TiRaS3 [#221]
functional: DFT-HSE06
computed band gap: 0.44 eV

TiCu3Te2 [#166]
functional: HSE06+D3
computed band gap: 0.00 eV

cubic barium fluoride [#225]
functional: DD-r²SCANH with spin-orbit coupling
computed band gap: 11.75 eV
observed: band gap = 10.5 eV

(S4)(PF6)2 [P-1]
functional: r²SCAN+D4
computed band gap: 2.58 eV

NaBa2IO6 [Fm-3m]
functional: DFT-HSE06
computed band gap: 4.56 eV

tungsten pentaboride (WB5) [#187]
functional: DFT-r2SCAN
computed band gap: 0.00 eV

Cd3NaSeI5 [#8]
functional: DFT-HSE06
computed band gap: 2.51 eV

MnAgF5 [#15]
functional: DFT-r2SCAN
computed band gap: 0.00 eV